Simulation summary

| Compound | Symmetry | Case | Functional | Result | observed |
|---|---|---|---|---|---|
| strontium gallium iodide (SrGa₂I₄) | Cmmm | - | r²SCAN+rVV10 | formation energy -0.98 eV per atom | - |
| SrSbS₂F | P2₁/m | - | r²SCAN+rVV10 | magnetic moment 0.00 μB per atom | - |
| thallium thorium chloride (Tl₂ThCl₆) | R-3 | - | r²SCAN+rVV10 | magnetic moment 0.00 μB per atom | - |
| magnesium boride (Mg₃B₂) | P6₃/mmc | - | r2SCAN | density 2.16 g/cm³; energy above competing phases 18 meV/atom; cohesive energy 3.59 eV/atom; states at Fermi level 0.21 per eV per atom | - |
| intermetallic LaPt | Fm-3m | - | PBE | volume 27.3 Å³ per atom | - |
| 2H-TaLiSe₂ | P6₃/mmc | - | r2SCAN | formation energy -1.15 eV per atom | - |
| calcium beryllium arsenide (CaBe₂As₂) | P-3m1 | - | HSE06 | theoretical band gap 1.26 eV | - |
| thorium tin boride (ThSnB) | P6₃/mmc | - | PBE | formation energy 0.01 eV per atom | - |
| Mo₃Te₂S₄ | Cmcm | - | r²SCAN+rVV10 | volume 20.8 Å³ per atom | - |
| lead oxide (PbO) | Pnma | - | r²SCAN+rVV10 | static dielectric constant 34.9 | PbO (tetragonal, P4/nmm): static permittivity 25.9 |
| Os₄Ru₂B₇H | P6₃/mmc | - | PBEsol | density 13.26 g/cm³; states at Fermi level 0.30 per eV per atom | - |
| WBaO₂F₄ | Cm | gap: HSE06, wavelength: 589, thickness: 500 | r²SCAN with independent particles and HSE06's gap, at 589 nm | refractive index at 589 nm, if that lies below the direct gap 1.74; birefringence at 589 nm, if that lies below the direct gap 0.209 | - |